compound & symmetry & case & theory & remark & result \\
\hline
In1 P1 & - & C-for-P substitution neighboring a C-for-P substitution (C(P)–C(P)), charge +2, Cs symmetry, local vibrational mode: the 2nd highest of 5, in a phonon gap & DFT (r2SCAN) & its lab check passed, but had no case like this & harmonic vibrational frequency 249 cm-1; harmonic frequency calculated in the 64-atom host supercell with one k-point 250 cm-1; harmonic frequency with both ¹²C atoms of the defect replaced by ¹³C 242 cm-1 \\
monoclinic ZrO2 & P21/c & C-for-O substitution neighboring a N-for-O substitution (C(O)–N(O)), charge +2, at a 3-fold site of O, C1 symmetry, local vibrational mode: the only one, mainly a stretch of N-C & DFT (r2SCAN) & its lab check passed, but had no case like this & harmonic vibrational frequency 1741 cm-1; localised-mode wavenumber in the harmonic approximation for ¹⁵N rather than ¹⁴N on the defect's N site 1714 cm-1; vibrational frequency in the harmonic approximation with the defect's C labelled as ¹³C rather than ¹²C 1704 cm-1 \\